r²SCAN predicts that Al₈Cu₄Np (space group I4/mmm) has a bulk modulus of 115 GPa.
r²SCAN gives CaIrPtGa2 (space group P4/nmm) a bulk modulus of 127 GPa.
r2SCAN+rVV10 gives C₉H₁₄O₄S (space group P1̄) a bulk modulus of 13 GPa.
r²SCAN gives PtCu2Al6 (space group Immm) a bulk modulus of 116 GPa.
r2SCAN+U gives Na2NiFeF7 (space group Imma) a bulk modulus of 66 GPa.
r2SCAN+rVV10 gives C12H14CdCl2N2 (space group P21/c) a bulk modulus of 14 GPa.
r²SCAN gives Zn₃PdY₃Si₂ (space group P6̄2m) a bulk modulus of 92 GPa.
r²SCAN gives Ga₂PbO₄ (space group Ama2) a bulk modulus of 67 GPa.
r²SCAN predicts that GaCu₂AgS₄ (space group Pmn2₁) has a bulk modulus of 79 GPa.
r²SCAN predicts that V5MoSi2 (space group P-4m2) has a bulk modulus of 218 GPa.
r2SCAN+rVV10 predicts that C12H22CoN4O6 (space group P-1) has a bulk modulus of 18 GPa.
r²SCAN gives Nb4W3Mo2 (space group P-3m1) a bulk modulus of 243 GPa.
r²SCAN gives Rh₃Sc₃GeAs₂ (space group P6̄2m) a bulk modulus of 158 GPa.
r2SCAN+U predicts that Cr₂MnTeO₈ (space group Cmmm) has a bulk modulus of 223 GPa.
r²SCAN gives LaBiCu2O2Se2 (space group P4mm) a bulk modulus of 82 GPa.
r²SCAN predicts that In₃IrLa₃Si₂ (space group P6̄2m) has a bulk modulus of 81 GPa.